Calculated properties

ScCu4Cd [F-43m, cubic] was studied in TM, where its theoretical E_g equals 0.00 eV.